Calculated properties

NaEuCr<sub>2</sub>O<sub>8</sub> [I-4, tetragonal] | r2SCAN | m* of holes parallel to the (001) plane: 3.9 m0 | m*<sub>h</sub>,∥c: 7.9 m0
MnPd<sub>14</sub>Zn [Amm2, orthorhombic] | r2SCAN | Mn 3d PDOS at E<sub>F</sub> (states/eV/Mn atom): 0.16 | Pd 4d PDOS at E<sub>F</sub> (states/eV/Pd atom): 1.10 | Zn 3d PDOS at E<sub>F</sub> (states/eV/Zn atom): 0.007
Sc<sub>2</sub>Ir<sub>5</sub>ZnSi<sub>2</sub> [P4/mbm, tetragonal] | r2SCAN | CIELAB lightness: 79 | a* value: 0.00 | yellowness (b*): 8 | CIELAB chroma C*: 8
Sc5Zn3 [P4/mmm] | r2SCAN | average partial charge on zinc by Bader partitioning: -1.64 e
RbNaAl2Si2 [P4mm] | r2SCAN | Rb-site V<sub>zz</sub>: -1.57 ×10²¹ V/m² | asymmetry parameter η of the Rb EFG tensor: 0.00 | magnitude of e²qQ/h at the Rb site: 5.07 MHz | highest ν<sub>NQR</sub>(Rb): 2.54 MHz | Na-site V<sub>zz</sub>: 1.32 ×10²¹ V/m² | asymmetry parameter η of the Na EFG tensor: 0.00
Ti2FeNiPt2Al2 [P-4m2] | r2SCAN | K<sub>0</sub>: 187 GPa
CaAs<sub>2</sub>P [P-1, triclinic] | r2SCAN | solar absorptance α<sub>s</sub> (opaque): 62 % | daylight transmission at 10 nm thickness: 37 % | width of the energy range where the principal components of Re ε differ in sign: 0.00 eV | mean imaginary part of the interband dielectric function from 800 to 2500 nm: 1.7
manganese bismuth telluride [C2/m, monoclinic] | r2SCAN+rVV10 | occupation n_6s per Bi atom: 2.0 | bismuth 6s band centre (filled states only, valence band top at zero): -10.92 eV | occupation n_6p per Bi atom: 2.6 | occupation n_3d per Mn atom: 5.4 | manganese 3d band centre (filled states only, valence band top at zero): -3.28 eV | occupation n_5s per Te atom: 1.9